Simulation summary

| Formula | Space group | System | Functional | Remark | Substitution energy [eV] |
|---|---|---|---|---|---|
| ZrWN | P4/nmm, tetragonal | nitrogen-site phosphorus (P(N)), 1 in every 8 substituted | PET-MAD-S 1.6 (machine-learned potential) | - | 2.02 |
| CaF2-type uranium dinitride | - | nitrogen-site oxygen (O(N)), 1 in every 32 substituted | hybrid DFT (HSE06) | doubtful: it includes the strain energy of another functional's geometry | -2.97 |
| CaCu2O3 | Pmmn, orthorhombic | calcium-site magnesium (Mg(Ca)), 1 in every 8 substituted | hybrid DFT (HSE06) | doubtful: it includes the strain energy of another functional's geometry | 0.90 |
| tetragonal pentamolybdenum trisilicide | - | silicon-site antimony (Sb(Si)) (next to 8 Mo and 2 Si), 1 in every 18 substituted | PET-OMAD-S (machine-learned potential) | - | 3.11 |